Simulation summary

| compound | space group | theory | remark | formation energy [eV/atom] | measured |
|---|---|---|---|---|---|
| Sn3Te4 | R-3m | r²SCAN+rVV10 | - | -0.2 | - |
| Li2ZnSiS2Te2 | No. 5 | WC | - | -0.7 | - |
| CuGeSbSe | No. 160 | HSE06 | doubtful: it includes the strain energy of another functional's geometry | -0.2 | - |
| beta-Ga2O3 | - | SevenNet-0 (machine-learned potential) | - | -1.9 | formation enthalpy -1080 kJ/mol (298 K) |
| Mn5Pd | Amm2 | r²SCAN | doubtful: a missing or small moment may come from starting with too little spin, or none | 0.5 | - |
| LiVSe2 | R3m | r²SCAN | - | -1.0 | - |
| Al4N3P | No. 8 | GGA-PBEsol | - | -1.0 | - |
| CaYAu2Ga4 | No. 38 | LAK | doubtful: it includes the strain energy of another functional's geometry | -0.6 | - |